First-principles data

We ran r2SCAN-L on LaPt4Al3 (space group R-3m) (+2.25% (11-20) biaxial strain) and found that its N(E) within ~0.2 eV of EF is 0.265 states/eV per atom.
When Rb2SnH6 (space group P-3m1) is calculated with MACE-MPA-0 (machine-learned potential), the cell volume per atom is 16 Å^3/atom.